DFT results

Task: estimate the r2SCAN meta-GGA result for Heusler Ru2TiGa (Fm-3m).
Answer: closest Ru–Ga contact distance 2.62 angstrom and closest Ru–Ti contact distance 2.62 angstrom

Task: estimate the r2SCAN meta-GGA result for Sc2Pd3Au2 (C2/m).
Answer: reflectance at 450 nm 46 %, reflectance at 550 nm 46 %, reflectance at 633 nm 47 % and reflectance at 650 nm 47 %

Task: estimate the r2SCAN+rVV10 result for Ba2Ag3Sb5 (C2/c).
Answer: density of states at the Fermi level with spin-orbit coupling 0.38 per eV per atom

Task: estimate the r2SCAN+rVV10 shifted to the HSE06 gap result for LiHgPaCl6 (P-31c).
Answer: theoretical E_onset − Eg 0.28 eV, direct optical absorption onset E_onset at 10 μm⁻¹ 2.36 eV, 589 nm absorption coefficient due to k-conserving transitions 0.26 per μm and limiting efficiency of a 0.5-micrometre-thick solar cell based on the direct absorption spectrum 8.5 %